## Ru segregated to the Σ3 (112)[1-10] coherent twin STGB in body-centred cubic Mo, on Mo sites, solute coverage 2.74 atoms/nm²
r2SCAN results
shortest Ru-Mo distance: 2.67 Å
Bader charge of the Ru solute: -0.83 e
expansion normal to the boundary, relative to the clean one: -0.04 Å